Crystal & Space group & Case & Functional & Remark & Result & measured \\
\hline
SnGe$_{5}$ & P3m1 & - & LAK & - & density of electronic states g(E) within roughly 0.4 eV on either side of the Fermi level 0.031 states/eV per atom & - \\
SnC2Si2 & Cm & - & r2SCAN & - & formation energy 0.56 eV atom⁻¹ & - \\
H$_{12}$CrN$_{4}$Cl$_{2}$I & C2/m & neutral N-on-Cl antisite defect, 40-atom cell & LDA & - & net magnetic moment of the simulation cell (spin only) 4 μB; maximum atom-resolved spin moment 3.120 μB & - \\
Ir3PtAg4 & P-6m2 & - & PBE & - & density of electronic states g(E) within roughly 0.4 eV on either side of the Fermi level 0.877 states/eV per atom; spin polarisation of the electronic states near the Fermi level -8.59 %; maximum atom-resolved spin moment 0.323 μB & - \\
ZrMo$_{2}$ & I4$_{1}$/amd & substitutional Ti impurity at the Zr site, under -0.8% of biaxial strain in the (001) plane, 1 in 8 & PBEsol & - & substitution energy E$_{sub}$ 0.46 eV & - \\
InGa$_{2}$Al$_{2}$As$_{5}$(100) & I$\bar{4}$m2 & 4.1 Å film & PBEsol & - & surface formation energy 0.57 J m⁻² & - \\
HfVN2 & Pmmn & (001) surface, 10.2 Å film & r2SCAN & - & work function 3.76 eV & - \\
BiSb3Se4Te2 & Pm & sheet, 2 layers & r2SCAN & - & electron effective mass m* 0.11 m0 & - \\
MnFeNi(110) & Pmmm & 8.0 Å film & PBEsol & doubtful & density of electronic states g(E) within roughly 0.2 eV on either side of the Fermi level 1.203 states/eV per atom; spin polarisation of the electronic states near the Fermi level -7.27 %; maximum atom-resolved spin moment 2.425 μB & - \\
WC-type NbN(11$\bar{2}$0) & - & 10.4 Å film & PET-OMat-S (machine-learned potential) & - & surface formation energy 2.73 J m⁻² & - \\
TiSiO$_{4}$ & P2/c & substitutional N impurity at the O site (next to 2 Si and 1 Ti), 12.5% N & vdW-DF-cx & - & net magnetic moment of the simulation cell (spin only) 1 μB; maximum atom-resolved spin moment 0.659 μB & - \\
CrCoCu(100) & Imm2 & 6.2 Å film & PBEsol & doubtful & mean nearest-neighbor separation 2.312 angstrom; separation of the film's two opposite outermost atomic planes 5.124 angstrom; shortest interatomic distance 2.226 angstrom & - \\
Mo & Im-3m & (110) surface, 6.7 Å film & spline MEAM (force field) & - & surface formation energy 2.63 J m⁻² & Mo (bcc, Im-3m): mean surface energy 2.2 J/m² \\
Mg2Li3NiIn2 & P-4m2 & - & SevenNet-l3i5 (machine-learned potential) & - & formation energy -0.24 eV atom⁻¹ & - \\
Sb$_{2}$S$_{3}$ & C2/m & substitutional Ge impurity at the Sb site (3-fold site), 1 in 12 & MACE-MPA-0+D3(BJ) (machine-learned potential) & - & substitution energy E$_{sub}$ 0.17 eV & - \\
TiPS$_{3}$ & R$\bar{3}$ & two-dimensional crystal, 2 layers & PBE+D3(BJ) & doubtful & Fermi-level density of states 0.511 states/eV per atom; spin polarisation of the electronic states near the Fermi level 20.51 %; maximum atom-resolved spin moment 0.485 μB & - \\